r²SCAN+rVV10 run on MgCu2 Laves phase finished: longitudinal speed of sound = 5.21 km/s, transverse speed of sound = 2.65 km/s, Debye temperature = 367 K [observed: Debye temperature 336 K (C15, from elastic constants)]